First-principles data

Compound & Space group & Theory & Remark & Formation energy [eV/atom] & measured \\
\hline
Mg$_4$STe$_3$ & Cm, #8 & PBEsol & - & -0.94 & - \\
A15 Nb$_3$Pt & Pm$\bar{3}$n, #223 & LDA & - & -0.43 & - \\
InMg & P4/mmm & r2SCAN & - & -0.13 & - \\
C$_2$InNb$_4$O & P$\bar{6}$m2, #187 & r2SCAN & - & -0.93 & - \\
Y2PtTe & R-3m & r2SCAN & - & -1.45 & - \\
MoN$_3$Y & Ama2, #40 & SCAN+rVV10 & - & -1.16 & - \\
Ge$_2$Mo$_3$SiV$_3$ & P$\bar{6}$2m, #189 & PBEsol & - & -0.31 & - \\
Cl$_6$HgInTl & P312, #149 & PBEsol & - & -0.97 & - \\
AsMgNa & P$\bar{6}$m2, #187 & PBEsol & - & -0.41 & - \\
Ba$_2$LiNi & R3m, #160 & LDA & - & 0.07 & - \\
Zr8SiGe3 & P422 & PBEsol & - & -0.82 & - \\
ZnY2ScC & P4/mmm & PBEsol & - & -0.35 & - \\
Hf2RuZn & P4/mmm & HSE06 & - & -0.57 & - \\
AlV$_2$ & I4/mmm, #139 & RPA@r2SCAN & - & -0.20 & - \\
Rb2SrSnTe4 & I-42m & PET-MAD-S 1.6 (machine-learned potential) & - & -1.14 & - \\
Be$_2$Hg$_2$STe$_3$ & Pmm2, #25 & HSE06 & - & -0.35 & - \\
RbZn5 & P6/mmm & HSE06 & doubtful: it includes the strain energy of another functional's geometry & 0.12 & - \\
BaCa$_2$S$_3$ & Immm, #71 & PET-OMAD-S (machine-learned potential) & - & -2.06 & - \\
CsRb$_7$Te$_4$ & Pm, #6 & SCAN+rVV10 & - & -1.15 & - \\
wurtzite aluminum antimonide & - & r2SCAN+D3(BJ) & doubtful: it includes the strain energy of another functional's geometry & -0.23 & AlSb (cubic, F-43m): formation enthalpy = -0.26 eV/atom (298 K) \\
Ca2Pd3Au & R-3m & HSE06 & - & -0.80 & - \\
CGe$_3$HfSi$_3$ & R3m, #160 & PBEsol & - & 0.04 & - \\
MnPd2Sn & Fm-3m & optPBE-vdW & - & -0.35 & - \\
Ba$_3$Ca$_5$Cd$_2$ & P1, #1 & MACE-MPA-0 (machine-learned potential) & - & -0.11 & - \\